Calculated properties

PET-OMat-S (machine-learned potential) gives the (100) surface of MnNi3 (I4/mmm) (5.2 Å film) (remark: not the ground state) a surface energy per unit area of 2.29 J m⁻².
DFT (PBEsol) predicts that a (101) slab of Zn4IrSc5 (P4/mmm) (12.8 Å thick film) has a surface energy per unit area of 1.69 J m⁻².
DFT (PBEsol) predicts that a (11-20) slab of RhLiRb2H6 (P-3m1) (8.9 Å thick film) has a surface energy per unit area of 0.34 J m⁻².
hybrid DFT (HSE06) predicts that the (11-20) surface of TaMo3C2N2 (P-6m2) (5.8 Å film) (remark: doubtful: it includes the strain energy of another functional's geometry) has a surface energy per unit area of 3.10 J m⁻².
SevenNet-0 (machine-learned potential) predicts that a (010) slab of Ba6O5F (C2/m) (11.6 Å thick film) has a surface energy per unit area of 0.62 J m⁻².
r2SCAN+SOC predicts that the (11-20) surface of LaPtPdIn (P-6m2) (6.9 Å film) (remark: doubtful: it includes the strain energy of another functional's geometry) has a surface energy per unit area of 1.12 J m⁻².
DFT (PBEsol) predicts that the (001) surface of SrOsO3 (C2/m) (4.1 Å film) has a surface energy per unit area of 0.90 J m⁻².
DFT-LDA gives a (010) slab of Si5CGe4 (Cm) (3.7 Å thick film) (remark: doubtful: it includes the strain energy of another functional's geometry) a surface energy per unit area of 1.09 J m⁻².